Computed values

According to MACE-MPA-0 (machine-learned potential), WNi₄Al in F4̄3m, #216 (cell parameters taken from WMn₄Al) has a vL (polycrystal) of 5.262 km s⁻¹, a polycrystalline shear wave velocity of 2.627 km s⁻¹ and a Debye temperature (elastic) of 380.5 K.

According to CHGNet 0.3.0 (machine-learned potential), V₂Ti₂O₇ in Fd3̄m, #227 has a vL (polycrystal) of 7.665 km s⁻¹, a polycrystalline shear wave velocity of 3.453 km s⁻¹ and a Debye temperature (elastic) of 531.2 K.

At the PET-OMat-S (machine-learned potential) level, TiWCo₆ in Fm3̄m, #225 shows a vL (polycrystal) of 5.962 km s⁻¹, a polycrystalline shear wave velocity of 3.409 km s⁻¹ and a Debye temperature (elastic) of 499.9 K.

According to SevenNet-0 (machine-learned potential), LaCu₅ in F4̄3m, #216 has a vL (polycrystal) of 3.647 km s⁻¹, a polycrystalline shear wave velocity of 1.072 km s⁻¹ and a Debye temperature (elastic) of 145.7 K. In experiments on LaCu5 (Haucke compound, P6/mmm), the Debye temperature is 258.9 K (polycrystal, calorimetric, low-temperature calorimetry).

According to GGA-PBEsol, NbCo₄Mo in C2/m, #12 has a vL (polycrystal) of 6.159 km s⁻¹, a polycrystalline shear wave velocity of 3.130 km s⁻¹ and a Debye temperature (elastic) of 454.6 K.

At the GGA-PBEsol level, Co₂Pd₂Ni₃ in Cm, #8 shows a vL (polycrystal) of 5.807 km s⁻¹, a polycrystalline shear wave velocity of 3.041 km s⁻¹ and a Debye temperature (elastic) of 445.8 K.

According to r²SCAN, Fe2CdSi in P4/mmm (remark: doubtful: it relaxed to a cell whose proportions differ from the given one's by over 8%) has a vL (polycrystal) of 4.869 km s⁻¹, a polycrystalline shear wave velocity of 2.435 km s⁻¹ and a Debye temperature (elastic) of 341.5 K.

At the SevenNet-l3i5 (machine-learned potential) level, Mo₄CoRh in F4̄3m, #216 (cell parameters taken from Cr₄CoRh) shows a vL (polycrystal) of 8.998 km s⁻¹, a polycrystalline shear wave velocity of 2.938 km s⁻¹ and a Debye temperature (elastic) of 430.1 K.

According to GGA-PBEsol, FePd₂PtNi₄ in Pmmm, #47 has a vL (polycrystal) of 5.381 km s⁻¹, a polycrystalline shear wave velocity of 2.776 km s⁻¹ and a Debye temperature (elastic) of 401.3 K.

At the GGA-PBEsol level, CoFe₈Pt₃ in P2/m, #10 shows a vL (polycrystal) of 4.852 km s⁻¹, a polycrystalline shear wave velocity of 2.436 km s⁻¹ and a Debye temperature (elastic) of 352.3 K.

According to HSE, MnFe₂Pb₃ in Cmmm, #65 has a vL (polycrystal) of 3.130 km s⁻¹, a polycrystalline shear wave velocity of 1.745 km s⁻¹ and a Debye temperature (elastic) of 205.4 K.